Calculated properties

With DFT-r2SCAN, we obtain for a Zn atom (with a share of the trapped electrons; neighbours O at 1.90, 1.93, 1.97 and 2.24 Å; nearest metal Ga at 3.19 Å; 2.46 Å from the defect) at an O vacancy (charge 0; the missing O was bonded to 2 In and 2 Zn; nearest metals In at 1.8 Å, In at 2.2 Å, Zn at 2.5 Å and Zn at 2.6 Å) in amorphous InGaZnO4 of low density (5.24 g/cm³) (remark: a learned potential made the glass) a gain of s electrons in the atom's sphere (relative to the same atom without the defect) of 0.05. Calculations on c-CH2CH2CH2CH2CH2CH2/Rh(111) with rev-vdW-DF2 yield a C-C bond length within the adsorbate of 1.53 Å. Calculations on an O atom (in C3H9AlNO; bonded to C and Al; accepting 2 H bonds from N) of the adsorbed product of the step N-AlMe(OiPr)* + NH3 → N-Al(NH2)(OiPr)* + CH4 (earlier: AlMe2(OiPr) monomer binds at N-H and loses Me as CH4) on β-Si3N4(0001) with 6.0 NH2 and 6.0 NH per nm² (coverage 0.67 per nm²) with HSE06 ΔSCF on r2SCAN+rVV10 geometries (remark: its lab check passed, but had no case like this; the product may have lower forms) yield a core-level O 1s binding energy (from the vacuum level of the adsorbate-free surface, calibrated to one measured line) of 534.79 eV. Calculations on magnesium at the Σ5 (310)[001] symmetric tilt grain boundary in fcc copper (substituting for Cu 1.1 Å from the boundary plane, one solute atom per 0.81 nm²) with DFT-r2SCAN (remark: this method missed its lab check) yield a segregation energy from a substitutional site in bulk Cu (negative if bound) of -0.06 eV. Calculations on the RuO3 adsorbate on Ru(10-11) with rev-vdW-DF2 yield a zero-point energy change on adsorption of 0.03 eV, a net Bader charge on the adsorbate of -1.76 e, a work function change on adsorption (one adsorbate per 0.93 nm²) of 0.07 eV and a highest harmonic wavenumber of the adsorbate of 546 cm-1. Calculations on an antipolar Pbca HfO2 (100) slab in vacuum (6 cation layers) (indexed on a 10.0 × 5.2 × 5.0 Å cell, at +1.5% biaxial strain, bare) with r2SCAN+rVV10 (remark: this method missed its lab check; it may have no barrier to the lower form; only metastable) yield a change from the bulk in the spacing between cation layers 1 and 2 (counted from the surface, mean of both faces) of -2.5 %, a change from the bulk in the spacing between cation layers 2 and 3 (counted from the surface, mean of both faces) of 0.2 % and a change from the bulk in the spacing between cation layers 3 and 4 (counted from the surface, mean of both faces) of -0.2 %. Calculations on the gas-phase ion-pair formation e⁻ + AlH2(CF3) → AlH2⁺ + CF3⁻ + e⁻ with ωB97M-V//ωB97X-D3(BJ) (remark: not checked against measurements) yield a thermochemical threshold energy at 0 K of 8.65 eV. Calculations on H interstitial in amorphous In-Ga-Zn-O (In:Ga:Zn = 5:1:3) with DD-PBE0 (remark: a learned potential made the glass; not checked against measurements; leaves out levels buried in the valence band; some of its traps are shallow in r2SCAN, and may ionise in a larger cell) yield a standard deviation over sites of the filled Kohn-Sham defect level (charge -1, as a hydroxyl beside two trapped electrons) of 0.37 eV.